Zr2Sn2S4TeSe3, 2D form / GGA-PBEsol / average nearest-neighbour interatomic distance 2.592 Å / vertical height h between the lowest and highest atoms 3.322 Å / length of lattice vector a 7.330 Å / b lattice parameter 13.27 Å / avg. distance from Se to its 3 NNs 2.722 Å / avg. distance from Te to its 3 NNs 2.910 Å
CoNiGeSi in P21, (100) surface, 4.6 Å film / GGA-PBE / average nearest-neighbour interatomic distance 2.360 Å / film thickness (nucleus to nucleus) 3.142 Å / minimum atomic pair distance r_min 2.302 Å
Ni3Sn2Bi2 in C2/m, (001) surface, 10.5 Å film / r²SCAN / average nearest-neighbour interatomic distance 2.571 Å / film thickness (nucleus to nucleus) 8.309 Å / minimum atomic pair distance r_min 2.519 Å
C40 vanadium disilicide(0001) surface in P6422, #181, film 6.3 angstroms in thickness / GGA-PBEsol / average nearest-neighbour interatomic distance 2.481 Å / film thickness (nucleus to nucleus) 4.338 Å / minimum atomic pair distance r_min 2.433 Å
Sc2Pt3Si2, thin film exposing the (010) face, about 13 Å thick, with hafnium in place of the outermost scandium / GGA-PBEsol / average nearest-neighbour interatomic distance 2.532 Å / vertical height h between the lowest and highest atoms 11.65 Å / d_NN between a substituted site and the rest of the film 2.756 Å
W2MoSi6(001) surface in C222, #21, film 19.9 angstroms in thickness / GGA-PBE / average nearest-neighbour interatomic distance 2.528 Å / film thickness (nucleus to nucleus) 17.81 Å / minimum atomic pair distance r_min 2.440 Å
InGaAs2(010) surface in Cm, #8, film 6.3 angstroms in thickness / GGA-PBE / average nearest-neighbour interatomic distance 2.538 Å / film thickness (nucleus to nucleus) 4.823 Å / minimum atomic pair distance r_min 2.468 Å
LaLuO3 in Pnma, (001) surface, 11.6 Å film / GGA-PBEsol / average nearest-neighbour interatomic distance 2.202 Å / film thickness (nucleus to nucleus) 10.22 Å / minimum atomic pair distance r_min 2.076 Å
Ba3Zn2As4(010) surface in C2/m, #12, film 4.5 angstroms in thickness / GGA-PBE / average nearest-neighbour interatomic distance 2.689 Å / film thickness (nucleus to nucleus) 2.783 Å / minimum atomic pair distance r_min 2.423 Å
Sn2GeTe4Se2, 2D form / r²SCAN / average nearest-neighbour interatomic distance 2.766 Å / vertical height h between the lowest and highest atoms 3.587 Å / length of lattice vector a 3.860 Å / b lattice parameter 20.86 Å / avg. distance from Se to its 3 NNs 2.690 Å / avg. distance from Te to its 3 NNs 2.899 Å
SnSTe in P3m1, sheet, 1 layer / PBE+D3(BJ) / average nearest-neighbour interatomic distance 2.729 Å / vertical height h between the lowest and highest atoms 3.334 Å / length of lattice vector a 3.833 Å
Sr in Im-3m, (110) surface, 9.9 Å film / GGA-PBEsol / average nearest-neighbour interatomic distance 3.966 Å / film thickness (nucleus to nucleus) 6.405 Å / minimum atomic pair distance r_min 3.966 Å
WC-type NbN in P-6m2, (11-20) surface, 4.4 Å film / GGA-PBEsol / average nearest-neighbour interatomic distance 2.099 Å / film thickness (nucleus to nucleus) 2.754 Å / minimum atomic pair distance r_min 2.055 Å
Cs2NaBr3(11-20) surface in P-3m1, #164, film 7.1 angstroms in thickness / GGA-PBEsol / average nearest-neighbour interatomic distance 3.210 Å / film thickness (nucleus to nucleus) 5.212 Å / minimum atomic pair distance r_min 2.898 Å
rock-salt ScN in Fm-3m, (001) surface, 20.3 Å film / GGA-PBE / average nearest-neighbour interatomic distance 2.230 Å / film thickness (nucleus to nucleus) 17.98 Å / minimum atomic pair distance r_min 2.185 Å
InSb3Se4S2, 2D form / GGA-PBEsol / average nearest-neighbour interatomic distance 2.706 Å / vertical height h between the lowest and highest atoms 6.520 Å / length of lattice vector a 3.929 Å / b lattice parameter 6.878 Å / avg. distance from S to its 6 NNs 2.860 Å
GaBAs2 in R3m, (11-20) surface, 3.7 Å film / GGA-PBEsol / average nearest-neighbour interatomic distance 2.099 Å / film thickness (nucleus to nucleus) 2.696 Å / minimum atomic pair distance r_min 1.978 Å
CdZnTe2(110) surface in I-42d, #122, film 6.7 angstroms in thickness / GGA-PBEsol / average nearest-neighbour interatomic distance 2.635 Å / film thickness (nucleus to nucleus) 5.014 Å / minimum atomic pair distance r_min 2.572 Å
gray antimony (Sb), (0001)-oriented surface, film 14.7 angstroms in thickness / GGA-PBEsol / average nearest-neighbour interatomic distance 2.924 Å / film thickness (nucleus to nucleus) 12.65 Å / minimum atomic pair distance r_min 2.923 Å
IGZO(11-20) surface in R3m, #160, film 6.7 angstroms in thickness / GGA-PBE / average nearest-neighbour interatomic distance 1.958 Å / film thickness (nucleus to nucleus) 5.277 Å / minimum atomic pair distance r_min 1.864 Å
Ni3Sn4(001) surface in C2/m, #12, film 5.1 angstroms in thickness / GGA-PBE / average nearest-neighbour interatomic distance 2.563 Å / film thickness (nucleus to nucleus) 3.027 Å / minimum atomic pair distance r_min 2.539 Å
TiNiSi4 in P4/mmm, (101) surface, 6.3 Å film / r²SCAN / average nearest-neighbour interatomic distance 2.353 Å / film thickness (nucleus to nucleus) 4.693 Å / minimum atomic pair distance r_min 2.295 Å
In2BrI in Amm2, #38, 2D form, N = 3 layers / rev-vdW-DF2 / average nearest-neighbour interatomic distance 3.132 Å / vertical height h between the lowest and highest atoms 16.11 Å / mean layer spacing 6.247 Å
GdZnSi in P-6m2, (11-20) surface, 6.1 Å film / GGA-PBEsol / average nearest-neighbour interatomic distance 2.575 Å / film thickness (nucleus to nucleus) 4.226 Å / minimum atomic pair distance r_min 2.356 Å